DFT results

According to rVV10, GePtS2Se2 (P2/m) has an E_f of -0.36 eV/atom.